{"formula": "clean (110) surface of RuAl", "case": "surface Ru atom (bonded to 6 Al and 4 Ru, and to W and Cl of the adsorbate; 0.2 Å above the adsorbate-free surface's top heavy atom; one of 2 alike) beside reacted WCl6 (split into Cl4W (on Al and Ru) and 2 × Cl (on Al and Ru)), surface coverage 1.00 nm⁻²", "xc": "PBEsol ΔSCF on r²SCAN+rVV10 geometries", "remark": "its lab check passed, but had no case like this; its calibration, in a metal, may not carry over; other products may be lower", "Ru 3d5/2 binding energy (referenced to the Fermi level, calibrated to one measured line) [eV]": 279.45}
{"formula": "clean Ru(0001) surface", "case": "surface Ru atom (bonded to 9 Ru, and to Cl of the adsorbate; level with the adsorbate-free surface's top heavy atom; one of 3 alike) beside reacted BCl3 (split into BCl2 (on Ru) and Cl (on Ru)), surface coverage 0.99 nm⁻²", "xc": "r²SCAN ΔSCF on r²SCAN+rVV10 geometries", "remark": "its lab check passed, but had no case like this; other products may be lower", "Ru 3d5/2 binding energy (referenced to the Fermi level, calibrated to one measured line) [eV]": 279.74, "ruthenium 3d5/2 core-electron binding energy shift (ΔCEBE) from the same level in the substrate [eV]": -0.25, "initial-state part of BE(Ru 3d5/2) − BE(substrate Ru 3d5/2) [eV]": -0.20, "final-state contribution to the Ru 3d5/2 core-level shift relative to the substrate peak [eV]": -0.05}